Calculated properties

r2SCAN predicts that the B_N defect in ε-tricobalt nitride (1 in every 6 substituted) has a lattice constant a of 4.540 Å, a length of lattice vector c of 4.348 Å, an average nearest-neighbor distance at the 6-coordinate dopant site of 1.932 Å and a ΔV_atom/V_atom of 1.946 %.